- Zr2AlSi (space group Amm2): isotropic Eliashberg theory in r²SCAN superconducting critical temperature Tc (isotropic Migdal–Eliashberg, r2SCAN) 0.0 K
- lead zirconium sulfide (Pb2ZrS4) (space group #55): r2SCAN B0 30 GPa
- Ti5Os (space group C2/m), (310) surface: r2SCAN WF 4.4 eV
- Ca2AlTiO5 (space group Ima2): r2SCAN modulus of rigidity 66 GPa, Young's modulus of elasticity 171 GPa
- potassium telluride (K2Te2) (space group #194): r2SCAN net magnetization 0.0 μ_B/atom
- GePN3 (space group #4): r2SCAN B0 121 GPa
- Sc3ZrCu2 (space group P4/mmm): r²SCAN+rVV10 calculated electronic band gap 0.0 eV
- yttrium zirconium oxide (Y2ZrO5) (space group #14): r²SCAN, from the elastic constants polycrystalline P-wave velocity VP 7.01 km/s, vt (polycrystal) 3.79 km/s, ΘD (elastic) 529 K
- Al2Mg2Se4S(01-12) (space group #156): r²SCAN+rVV10 specific surface energy 0.6 J/m2
- half-Heusler NiYSb: r2SCAN calculated electronic band gap 0.4 eV
- PbSc2Te4 (space group I41/amd), (001) surface: r²SCAN+rVV10 (remark: perhaps lowered by a distortion) specific surface energy 0.5 J/m2
- LaBO3 (space group #62): AMSET without the carriers' screening of phonons (r²SCAN's bands fitted to HSE06's, with spin-orbit coupling) AMSET electron drift mobility at T = 600 K 0.0 cm²/(V s), maximum n-type power factor at 600 K (AMSET) 1.7 μW/(cm K²), AMSET-predicted Seebeck coefficient α at 600 K for 10¹⁹ cm⁻³ electron doping -553 μV/K, zT_max (n-type, 600 K, assumed κ_lat) 0.10, electron drift mobility along the second-best axis at T = 600 K from AMSET 0.0 cm²/(V s), electron POP scattering rate at 600 K (undoped crystal) 967.0 per ps
- SrSHBr (space group #186): r²SCAN+rVV10 cell volume per atom 26 Å3/atom
- In2AlP3 (space group Imm2), temperature: 300: Boltzmann equation in r²SCAN directionally averaged lattice contribution to the thermal conductivity at 300 K (DFT, r2SCAN) 33.38 W/mK, smallest eigenvalue of the κL tensor at 300 K (r2SCAN-BTE) 29.82 W/mK, highest-to-lowest directional ratio of lattice thermal conductivity κl at 300 K obtained by solving the BTE with r2SCAN force constants 1.34, mean relative phonon linewidth at 300 K (BTE, r2SCAN) 0.55 %, coherence fraction κC/(κP + κC) at 300 K from r2SCAN BTE calculations 0.14 %
- Mn-Co-Ga compound MnCo5Ga6 (space group #71): r2SCAN net magnetization 0.0 μ_B/atom
- tetragonal WO3(001) (space group #129): r2SCAN (remark: may be polar) specific surface energy 2.1 J/m2
- Ce-Au-Zn compound CeAu4Zn2 (space group #139): r2SCAN (remark: the magnetic order is undecided) maximum local moment m_max 0.94 μ_B, magnetization 0.00 T, Fermi-level spin polarization magnitude 0.00 %, min(E_non-FM) − EFM -1 meV per magnetic atom
- Y5GeTe5 (space group #12): r²SCAN+rVV10 E_form -1.6 eV per atom
- titanium indium nitride (Ti3InN) (space group #221): r2SCAN net magnetization 0.0 μ_B/atom
- barium hafnium oxide (Ba2Hf7O16) (space group #148): r²SCAN, at 300 K with vibrations r2SCAN volume at 300 K including vibrational effects 13.06 Å3/atom
- gallium osmium oxide (GaOsO4) (space group #14): r2SCAN E_form -1.5 eV per atom
- TiNbTc2 (space group Fm-3m): r2SCAN E_form -0.5 eV per atom
- Zr-W compound ZrW7 (space group #123): r²SCAN, from the optical spectrum Drude plasma frequency 6.17 eV
- Th5GeSe4 (space group #71): r2SCAN E_form -1.6 eV per atom
- magnesium cadmium zinc sulfide (Mg2CdZnS4) (space group #121): HSE06 calculated electronic band gap 3.5 eV
- WC-type HfS: G₀W₀@r²SCAN Fermi-level band narrowing in r2SCAN-based single-shot GW -6 %, occupied quasiparticle bandwidth from one-shot GW on r2SCAN 3.30 eV, quasiparticle renormalization factor Z at EF from G₀W₀ on top of r²SCAN 0.729
- rubidium tin oxide (Rb2Sn2O3) (space group #62): Boltzmann equation in r²SCAN+rVV10 coherence fraction κC/(κP + κC) at 300 K from r2SCAN BTE calculations 16.51 %, highest-to-lowest directional ratio of lattice thermal conductivity κl at 300 K obtained by solving the BTE with r2SCAN force constants 4.76, smallest eigenvalue of the κL tensor at 300 K (r2SCAN-BTE) 0.41 W/mK, mean relative phonon linewidth at 300 K (BTE, r2SCAN) 4.69 %, average lattice thermal conductivity at 300 K (r2SCAN+rVV10) 1.14 W/mK
- Nb5Si3B(10-10) (space group #193): r2SCAN specific surface energy 2.3 J/m2
- GaZnAsS(11-20) (space group #160): r2SCAN ionisation energy 5.5 eV
- Fe-Pt compound Fe4Pt (space group #87): r2SCAN maximum local moment m_max 2.96 μ_B, magnetization 2.20 T, Fermi-level spin polarization magnitude 55 %, min(E_non-FM) − EFM 129 meV per magnetic atom
- Sn4SbTe3 (space group #139): r²SCAN+rVV10 E_form -0.2 eV per atom
- Li-Ag-Ga compound Li2Ag5Ga (space group #55): r2SCAN density ρ 7.99 g cm⁻³, decomposition energy (negative if stable) 20 meV/atom, cohesive energy (E_coh) 2.68 eV per atom, density of states at the Fermi level 0.26 per eV per atom